First-principles data

compound & symmetry & theory & hole mass (harmonic mean over directions) [m_e] \\
\hline
InCuHfSe$_{3}$ & Cmcm & r2SCAN-L & 0.241 \\
Al$_{2}$SSe$_{2}$ & Cc & optB88-vdW & 1.590 \\